Calculated properties

r²SCAN predicts that a Zn atom (bonded to 4 O; 3.71 Å from the defect) at an O vacancy holding one H (charge -1; as H on metal; the missing O was bonded to 1 Ga and 2 Zn; nearest metals Zn at 1.6 Å, Zn at 1.7 Å, Zn at 2.1 Å, Zn at 2.2 Å and Zn at 3.3 Å) in amorphous In-Ga-Zn oxide (In:Ga:Zn = 1:1:4) (remark: not checked against measurements; a learned potential made the glass; it may ionize in a larger cell; metals trap two of the electrons, and in HSE06 such forms are almost never as stable as charge +1; includes a lasting rearrangement of the glass; without the cell's charged background, about 0.2 eV higher per unit of positive charge; with the core hole its sign may differ) has an initial-state chemical shift of the Zn 1s binding energy from its mean in the defect-free film of -0.47 eV and a Zn 1s BE shift (initial state only, same atom, defective minus pristine) of -0.06 eV.